Simulation summary

Task: estimate the r2SCAN result for K2PbBr4 in C2/m.
Answer: mean electron mass 0.64 m_e

Q: What does r2SCAN give for Ga$_{2}$BiSbO$_{8}$ in Immm, #71?
A: The mean electron mass is 0.17 m_e.

Q: What does PBEsol give for BaCaHf2O6 in P4/mmm?
A: The mean electron mass is 0.47 m_e.

Task: estimate the HSE06 result for NaScAg2Cl6 in R3 (at 1.5 GPa) (remark: doubtful).
Answer: mean electron mass 2.45 m_e

Task: estimate the PBEsol result for Cs$_{3}$SbO$_{4}$ in Imm2, #44.
Answer: mean electron mass 0.42 m_e

Q: What does LDA give for FeSn$_{2}$C$_{6}$P$_{6}$ in P$\bar{3}$1m, #162 (remark: doubtful: the gap is so narrow that the bands may be inverted)?
A: The mean electron mass is 0.29 m_e.

Q: What does PBEsol give for Ga$_{4}$CO$_{4}$ in Cmc2$_{1}$, #36?
A: The mean electron mass is 0.27 m_e.

Task: estimate the r2SCAN+rVV10 result for C$_{5}$FeO$_{5}$ in C2/c, #15 (2 GPa).
Answer: mean electron mass 3.44 m_e

Task: estimate the rev-vdW-DF2 result for S in C2/c.
Answer: mean electron mass 0.67 m_e

Task: estimate the PBEsol result for Li$_{2}$BeSiTe$_{4}$ in P1, #1 ((001)-plane biaxial strain: +3%) (remark: doubtful).
Answer: mean electron mass 0.58 m_e

Q: What does r2SCAN give for Li$_{2}$AlH$_{5}$ (lithium aluminum hydride) in P4/mmm, #123?
A: The mean electron mass is 0.64 m_e.

Task: estimate the r2SCAN result for Sr2LuIn3O8 in R-3m.
Answer: mean electron mass 0.32 m_e

Task: estimate the PBEsol result for rock-salt CaO in Fm-3m (-2.4% biaxial strain in the (110) plane).
Answer: mean electron mass 0.54 m_e
Experiment gives unstrained CaO (phase not stated) an electron mass of 0.5 m_e (700 K, Hall mobility).

Task: estimate the GLLB-SC result for Mg$_{4}$WTe$_{3}$O$_{16}$ in C2, #5.
Answer: mean electron mass 0.66 m_e

Q: What does rVV10 give for C$_{2}$N$_{2}$O$_{6}$S$_{2}$ in C2/c, #15 (6 GPa)?
A: The mean electron mass is 2.37 m_e.

Task: estimate the r2SCAN result for cadmium aluminum selenide in I$\bar{4}$, #82 (in the unit cell of CdAl$_{2}$S$_{4}$).
Answer: mean electron mass 0.26 m_e

Q: What does GFN1-xTB (tight binding) give for B$_{6}$P$_{5}$As in Cm, #8 (sheared by +1.12% between the [001] and [010] axes) (remark: doubtful)?
A: The mean electron mass is 0.49 m_e.

Q: What does r2SCAN give for intermetallic LiZrRhPb in F$\bar{4}$3m, #216?
A: The mean electron mass is 2.31 m_e.

Task: estimate the PBEsol result for CsRbAg$_{6}$Te$_{4}$ (cesium rubidium silver telluride) in C2/m, #12 (+1.6% [001] uniaxial strain, lateral dimensions fixed).
Answer: mean electron mass 0.66 m_e

Task: estimate the rev-vdW-DF2 result for SeOH$_{2}$ in Pca2$_{1}$, #29 (6 GPa).
Answer: mean electron mass 0.32 m_e

Q: What does HSE06 give for cubic perovskite potassium manganese chloride ((111)-plane biaxial strain: -2%)?
A: The mean electron mass is 0.35 m_e.

Q: What does AK13 give for Sr$_{2}$Mg$_{2}$SiGe in Pmc2$_{1}$, #26?
A: The mean electron mass is 0.34 m_e.

Q: What does HSE06 give for LiAuF$_{2}$ (lithium gold fluoride) in R$\bar{3}$m, #166?
A: The mean electron mass is 1.11 m_e.

Task: estimate the PBEsol+U result for Pb$_{2}$NiF$_{6}$ (lead nickel fluoride) in P$\bar{3}$m1, #164 (in the unit cell of Ba$_{2}$NiF$_{6}$) (remark: doubtful).
Answer: mean electron mass 0.92 m_e